crystal  space group  case  functional  remark  formation energy [eV]
Sn₃GeO₈  #71  neutral germanium on the tin site (site 2 of 2), 24-atom supercell, referenced to the pure elements  MACE-MPA-0 (machine-learned potential)  -  0.59
Cu₂AlGaSe₄  #82  neutral gallium on the aluminum site, 40-atom supercell, referenced to the pure elements  PBE+D3  doubtful: it includes the strain energy of another functional's geometry  0.57